Calculated properties

[r2SCAN+rVV10] monolayer of GeSe isostructural with SnS, at +4% biaxial strain, uniform polarization reversal at fixed lattice, s is the path length over all atoms (remark: not checked against measurements): energy at s = 0.21 Å relative to the initial state = 74.8 meV per 4-atom cell, energy at s = 0.5 Å relative to the initial state = 341.9 meV per 4-atom cell, energy at s = 0.74 Å relative to the initial state = 471.8 meV per 4-atom cell, energy at s = 1.09 Å relative to the initial state = 303.4 meV per 4-atom cell, energy at s = 1.4 Å relative to the initial state = 208.0 meV per 4-atom cell